LaSeCl in F-43m
functional: SevenNet-0+D3(BJ) (machine-learned potential)
polycrystalline longitudinal elastic wave velocity vl: 3.828 km s⁻¹
transverse elastic wave velocity in the polycrystal: 1.418 km s⁻¹
Debye characteristic temperature from elastic data: 158.6 K

V2ZrC in P6_3/mmc
functional: r2SCAN+SOC
DOS near EF (about ±0.2 eV): 1.215 states/eV per atom

AgCo2Si2 in P4/mbm
functional: DFT (PBEsol)
second-order elastic constant C33: 416.1 GPa
second-order elastic constant C44: 64.57 GPa
VRH Poisson's ratio: 0.314
polycrystalline longitudinal elastic wave velocity vl: 6.391 km s⁻¹
transverse elastic wave velocity in the polycrystal: 3.328 km s⁻¹
Debye characteristic temperature from elastic data: 486.4 K

Sc6AlSnC2 in Fm-3m
functional: DFT (LDA)
cell volume per atom: 17.3 Å3/atom